First-principles data

With r²SCAN, we obtain for Zn at the Σ5 (310)[001] symmetric tilt grain boundary in fcc Cu (substituting for Cu 2.1 Å from the boundary plane, one solute atom per 0.81 nm²) (remark: this method missed its lab check) an energy change on moving the solute from a substitutional site in bulk Cu to the segregation site of -0.04 eV.